According to r2SCAN meta-GGA, a Zn atom (bonded to 4 O; 1.93 Å from the defect) at an O vacancy (charge 0; the missing O was bonded to 1 In and 2 Zn; nearest metals Zn at 1.9 Å, Zn at 2.0 Å, Ga at 2.7 Å, In at 2.7 Å and Zn at 3.5 Å) in a-In–Ga–Zn–O with cation ratio In:Ga:Zn = 1:1:2 (remark: not checked against measurements; a learned potential made the glass; with the core hole its sign may differ) has an initial-state Zn 1s core-level binding energy shift relative to the Zn average in the defect-free film of 0.58 eV and an initial-state Zn 1s core-level shift (CLS) from the same atom's binding energy in the pristine structure of 0.36 eV.
At the rev-vdW-DF2 level, N absorbed interstitially just under the Al-terminated Al3Ti(110) surface (N coverage 5.7 atoms/nm² (4 per cell), most weakly bound atom at its most stable site 2.15–5 Å below the surface, the rest staying adsorbed) shows a N vib. freq. (fixed host, min. of 3 modes) of 300 1/cm, a ν_mid(N) (middle of 3 modes, fixed host) of 504 1/cm and a largest of the three nitrogen vibration frequencies in the rigid-lattice approximation of 581 1/cm.
At the one-shot HSE06 on r2SCAN+rVV10 orbitals and geometries level, a free-standing (101) slab of polar orthorhombic (Pca21) HfO2 with 8 cation layers (c-axis polarization, 3 HF added to each side of the slab, in-plane cell area 36 Å²) (remark: not checked against measurements; it may have no barrier to the lower form; sensitive to the arrangement of H; only metastable; the k-mesh can miss a band edge) shows an ionisation energy of the positively polarised face of 6.04 eV and an E_vac − E_CBM at the positive polar face of 1.07 eV.
At the transition-state theory on r2SCAN+rVV10 level, a Sb monomer on Ir(111) (remark: this method missed its lab check on barriers) shows a hopping rate per path in the easiest direction at 25 °C of 5.7e+06 s⁻¹, a hopping rate per path in the easiest direction at 100 °C of 7.6e+07 s⁻¹, a hopping rate per path in the easiest direction at 250 °C of 1.4e+09 s⁻¹ and a hopping rate per path in the easiest direction at 400 °C of 7.4e+09 s⁻¹.
At the HSE06 hybrid DFT level, a V_Ge-As_Ge pair in diamond-cubic germanium (Fd-3m) (ground-state structure at each charge state q) (remark: the spin is unsure) shows a CTL (-1/-2) referenced to the valence band edge, cell volume changed hydrostatically by -1.5% of 0.439 eV, a CTL (-1/-2) referenced to the valence band edge, cell volume changed hydrostatically by +1.5% of 0.447 eV, a charge transition level ε(-1/-2) relative to the VBM at -2% biaxial strain in the (001) plane, most favorable defect orientation of 0.276 eV, a charge transition level ε(-1/-2) relative to the VBM at +2% biaxial strain in the (001) plane, most favorable defect orientation of 0.229 eV, a (-1/-2) charge transition level above the VBM at -1% strain under uniaxial stress along [110], most favorable defect orientation of 0.332 eV and a (-1/-2) charge transition level above the VBM at +1% strain under uniaxial stress along [110], most favorable defect orientation of 0.402 eV.
According to r2SCAN ΔSCF, an O atom (neighbours Ga at 1.85 Å (which has 4 O), In at 2.00 Å (5 O), In at 2.03 Å (5 O); 2.68 Å from the defect) at an O vacancy holding one H (charge +1; as H on metal; the missing O was bonded to 3 In and 1 Ga; nearest metals Ga at 1.9 Å, In at 2.3 Å, In at 2.6 Å, In at 2.7 Å and Ga at 3.6 Å) in amorphous indium-gallium oxide (1:1 In:Ga) (remark: not checked against measurements; a learned potential made the glass; without the cell's charged background, about 0.2 eV higher per unit of positive charge) has an O 1s XPS binding energy shift vs. the mean over O atoms in the defect-free film of 0.40 eV.
At the DD-r2SCAN level, a Ge_Si-Al_Si pair in low quartz (silicon dioxide) (total magnetic moment 1 μB for q = 0 and 0 μB for q = -1) (remark: such values missed their lab check) shows a relaxation energy in charge state 0, from the equilibrium geometry of charge state -1 of 1.48 eV, an electron–phonon coupling strength (Huang–Rhys factor) in charge state 0, from the geometry of charge state -1 of 33, a 1D effective phonon energy ħΩ, charge 0, 0/-1 CCD of 38 meV, a relaxation energy in charge state -1, from the equilibrium geometry of charge state 0 of 1.72 eV, an electron–phonon coupling strength (Huang–Rhys factor) in charge state -1, from the geometry of charge state 0 of 32 and a 1D effective phonon energy ħΩ, charge -1, 0/-1 CCD of 48 meV.
According to r2SCAN meta-GGA, P bound to the Si vacancy in TiSi2 (titanium disilicide) (Cmcm) (most stable of the nonequivalent Si vacancy sites, P with 2 Si and 6 Ti neighbors) (remark: not checked against measurements; the lowest interstitial has a host atom off its site, which may take a high barrier to reach; in the undisturbed crystal it would dissolve less, bind to vacancies more strongly and perhaps move faster) has a ZPE-uncorrected E_bind(P_i–vacancy) with attraction taken as positive of 5.22 eV and an E_bind(P_i–vacancy) incl. ZPE (attraction positive) of 5.21 eV.
According to ωB97M-V//r2SCAN+rVV10, the reaction O-H* + O-In(NMe2)2* → (O)2In(NMe2)* + HNMe2 (later ligand exchange; following O-H* + In(NMe2)3 → O-In(NMe2)2* + HNMe2; the grafted In is bonded to two O of the surface) on hydroxylated bixbyite In2O3(111) with 3.4 bridging OH/nm² (A = 1.78 nm² per surface cell) (remark: not checked against measurements; other bonds change too) has a ΔE to the non-interacting products (reaction energy) of 2.26 eV and a ΔE_des of the gaseous product of 2.22 eV.
According to CCSD(T)//ωB97X-D3(BJ), the gas-phase ion-pair formation e⁻ + ZrCpF2 → ZrCpF⁺ + F⁻ + e⁻ (remark: not checked against measurements) has a thermochemical threshold at 0 K of 9.53 eV.
According to PBEsol on HSE06 geometries, Li on Zn's site next to S on O's site in wurtzite ZnO (P63mc) (charge 0, spin 1/2, about Cs symmetry) (remark: this charge is never the stable one) has a net unpaired spin on all lithium atoms combined of 0.01 electrons, a net unpaired spin on all oxygen atoms combined of 0.53 electrons, a net unpaired spin on all sulfur atoms combined of 0.30 electrons and a net unpaired spin on all zinc atoms combined of 0.15 electrons.
According to LAK on r2SCAN geometries, a Ga atom (bonded to 4 O; 3.59 Å from the defect) at an O vacancy holding one H (charge +1; as H on metal; the missing O was bonded to 3 In and 1 Ga; nearest metals Ga at 1.8 Å, In at 2.2 Å, In at 2.3 Å, In at 2.8 Å and Ga at 3.4 Å) in amorphous indium-gallium oxide (3:1 In:Ga) (remark: such values missed their lab check; a learned potential made the glass) has a ⁷¹Ga quadrupole coupling C_Q (eQV_zz/h) of -8.8 MHz.
At the RPBE ΔSCF on r2SCAN+rVV10 geometries level, a surface Co atom (bonded to 9 Co, and to C of the adsorbate; 0.1 Å above the adsorbate-free surface's top heavy atom; one of 3 alike) beside reacted AlHMe2 (split into CH3Al (on Co), H (on Co) and CH3 (on Co)) on pristine Co(0001) (areal coverage of 1.19 per square nanometer) (remark: its lab check passed, but had no case like this; other products may be lower; about the mean of a spin-split line) shows a ΔBE(Co 2p3/2) vs. the substrate peak of -0.11 eV.
At the binary-encounter-Bethe (BEB) theory on G0W0 levels//ωB97X-D3(BJ) level, gaseous Si(nBu)F2 (name: butyldifluorosilicon) (remark: not checked against measurements) shows a total electron-impact ionization cross section Q_ion(10 eV) of 0.106 Å², a total electron-impact ionization cross section Q_ion(12 eV) of 0.295 Å², a total electron-impact ionization cross section Q_ion(15 eV) of 1.45 Å², a total electron-impact ionization cross section Q_ion(20 eV) of 4.69 Å², a total electron-impact ionization cross section Q_ion(30 eV) of 10.0 Å² and a total electron-impact ionization cross section Q_ion(50 eV) of 14.7 Å².
At the transition-state theory with Eckart tunneling on CCSD(T)//ωB97X-D3(BJ) level, the gas-phase reaction SiCl(CH3)2(OCH3) + CH3OH → SiCl(CH3)(OCH3)2 + CH4 (remark: the same calculation in ωB97M-V missed its lab check on rates) shows a log10(k_∞/cm³ molecule⁻¹ s⁻¹) at 100 °C of -37.7, a log10(k_∞/cm³ molecule⁻¹ s⁻¹) at 200 °C of -33.0, a log10(k_∞/cm³ molecule⁻¹ s⁻¹) at 300 °C of -29.9 and a log10(k_∞/cm³ molecule⁻¹ s⁻¹) at 400 °C of -27.7.
According to r2SCAN meta-GGA, an O atom (bonded to 4 In at 2.08 to 2.47 Å) in a-In–Ga–Zn–O with cation ratio In:Ga:Zn = 4:1:1 (quenched, defect-free, sample ID 7) (remark: such values missed their lab check; a learned potential made the glass) has a ¹⁷O quadrupolar coupling constant C_Q of -2.48 MHz and an EFG asymmetry parameter η of 0.72.
According to HSE06 hybrid DFT, an Ir_Si center in beta-trisilicon tetranitride (P6_3/m) (charge -1, spin 1, about Cs symmetry, nucleus: Ir with 5 N at 1.94 to 2.51 Å, part of the defect and with the most spin) (remark: transition-metal guests' couplings missed their lab check; the ground state is unsure; the orbital term is left out, and may be large; the isotropic part lacks core polarization; in a test radical the isotropic part was over 25% off the all-electron value) has an anisotropic ¹⁹³Ir hyperfine constant b (A∥ = a + 2b) of -22.5 MHz.
According to r2SCAN+rVV10, a shorted capacitor of polar (Pca21) Hf0.5Zr0.5O2 (111) between Rh(111) electrodes (6 cation planes thick, ordered alloy, fcc Rh strained to fit the film, abrupt single-domain model, polarization counted from cubic fluorite, with 1 O added for each outermost cation at its top interface, polarized toward the top interface) (remark: the same calculation in HSE06 missed its lab check) has an electron SBH at the interface on the tail side of the polarization vector of 2.18 eV, an electron injection barrier at the electrode to which the polarization points of 2.96 eV, a hole injection barrier at the electrode from which the polarization points away of 2.43 eV and an E_F − E_V at the interface that the polarisation points towards of 1.64 eV.
At the HSE06 ΔSCF on r2SCAN+rVV10 geometries level, an O atom (bonded to Ga and As of the surface) of adsorbed atomic O on bare GaAs(110) (coverage 0.74 per nm²) (remark: not checked against measurements; a bond of the surface opens) shows an O 1s core-level shift with respect to O bound to 2 H atoms in gaseous H2O of -5.22 eV.
According to HISS, interstitial H near the interfaces of the HfO2/SiO2 stack on Si(110) (1.8 Å into the amorphous SiO2 from interface 1, the upper (110) face of Si against SiO2, bonded to 1 O at charge +1, bonded to 1 Hf + 1 Si at charge -1, Fermi level at the VBM of Si, against H2 molecules) (remark: one site in one model; its depth differs with its charge; not checked against measurements) has a defect formation energy in charge state -1 of 1.83 eV.
According to RPBE//rev-vdW-DF2, the SiH2Cl2* → SiH2Cl* + Cl* step on NbSi2(10-12) with Si termination and 9.1 Cl per nm² preadsorbed (in-plane cell area 1.53 nm²) (remark: the surface itself rearranges; the layer rearranges into a higher form than its reference, and a lower one may exist; an adsorbed state may be short-lived; the layer has a lower arrangement that the search missed; counts from the reactant's rearranged layer; the top may be too high, as its layer is in a higher form than the reactant's; the search may have missed a lower arrangement of the layer; may include a further rebuilding of the surface; only an estimate, as no saddle converged) has a transition-state energy relative to the separately adsorbed products of 2.21 eV.
At the HSE06 hybrid DFT level, an O atom (bonded to 3 Hf at 2.06 to 2.12 Å; 3.3 Å from the defect's centre; 1.8 Å into the amorphous HfO2 from the interface) at interstitial O (charge -2; 1.1 Å into the amorphous InGaZnO4 from the interface) in a stack of amorphous HfO2 on amorphous InGaZnO4 (remark: one small model of the interface; includes a wider rearrangement of the stack; atoms move off their sites) shows a ground-state intrinsic atomic orbital (IAO) charge on the oxygen atom of -0.78 e.
According to harmonic transition-state theory on rev-vdW-DF2, MoO2F2(ads) → MoOF2(ads) + O(ads) on Mo(110) at a CH3 precoverage of 7.1 nm⁻² (in-plane cell area 1.12 nm²) (remark: this method missed its lab check on clean surfaces' barriers; may be too fast, as any rise to the separated fragments isn't counted) has a log10 of the forward rate coefficient in s⁻¹ at 200 °C of 4.4, a log10 of the forward rate coefficient in s⁻¹ at 300 °C of 5.9, a log10 of the forward rate coefficient in s⁻¹ at 400 °C of 7.0 and a log10(reaction probability per collision from the gas) at 300 °C, site blocking by the layer ignored of 0.0.
According to RPBE, an ordered alloy with Cu substituting for 1 of 16 Ru atoms in Ru (ruthenium metal) (P6_3/mmc) (charge-neutral Ru15Cu cell with P-6m2 symmetry, under [0001] uniaxial tensile stress, remaining stresses zero) has a true stress at 15% elongation of 29.3 GPa and a true stress at 17.5% elongation of 28.8 GPa.